First-principles data

[r2SCAN+rVV10] BiNiO₂F (Cc): energy of formation = -1.60 eV/atom
[r2SCAN+U] LiNiO2 (P21/c): volume = 8.4 Å³/atom
[r2SCAN+D4] (0001) Hf₂SBr₂ surface (P6₃/mmc): surface energy = 0.11 J/m2
[r2SCAN+rVV10] Cs2In3 (I4/mmm): density = 5.15 g/cm³, energy above competing phases = -30 meV/atom, cohesive energy = 2.21 eV/atom